Calculated properties

crystal; symmetry; method; result
shandite-type Co₃In₂S₂; -; r2SCAN meta-GGA; "compliances at 0 K (S11 + S12) 5.01 1/TPa; compliances at 0 K (S13) -1.41 1/TPa; compliances at 0 K (S33) 7.47 1/TPa"
Ca₂Pd₃Ge; No. 166; r2SCAN meta-GGA; "plasma energy (a) 3.5 eV; plasma energy (c) 5.3 eV"